DFT results

compound; symmetry; case; method; surface formation energy [J m-2]
Er3Pd8Sb4; Fm-3m; (111) surface; r2SCAN; 1.17
BiInSe3; R3m; (0001) surface; r2SCAN+rVV10; 0.16
Mo2Tl3LiO8 (0001); P6_3mc; -; r2SCAN; 0.26
ordered Hf0.5Zr0.5O2 (11-1); P2_1/c; -; r2SCAN; 1.29